First-principles data

| Compound | System | Method | Remark | Interaction energy at a separation of 2.2 Å [eV] | Interaction energy at a separation of 2.4 Å [eV] |
|---|---|---|---|---|---|
| isolated neutral Li–Sc diatomic system | zero of energy at infinitely separated atoms, lowest electronic state obtained | scalar-relativistic MP2 | not checked against measurements | 0.672 | 0.470 |